{"formula": "6-cation-layer unsupported (112) slab of anatase TiO2 (space group I41/amd)", "case": "with 1 adsorbed H2O per face in a 29 Å² surface unit cell", "xc": "r²SCAN+rVV10", "remark": "not checked against measurements; these methods wrongly put other TiO2 phases below rutile", "E − E(bulk P42/mnm rutile + free H2O) at 0 K [meV per cation]": 122.1, "energy of the parent bulk crystal relative to bulk rutile (P42/mnm) [meV per cation]": -4.3}